hafnium titanate (space group P212121) | r²SCAN (remark: without LO-TO splitting) | highest optical phonon frequency at Γ 830 cm⁻¹
Na2AuP (space group Cmcm) | r²SCAN | E_f -0.57 eV atom⁻¹